Task: estimate the HSE06+D3 result for Ba2ZnSi2O7 (space group C2/c).
Answer: theoretical minimum direct band gap 6.20 eV

Q: What does G0W0 from HSE06 give for Y3Ga5O12 (space group Ia-3d) (structure relaxed at the r²SCAN level)?
A: The theoretical minimum direct band gap is 6.51 eV.
Experiment gives Y3Ga5O12 (Ia-3d) a band gap of 6.6 eV (garnet, 298 K).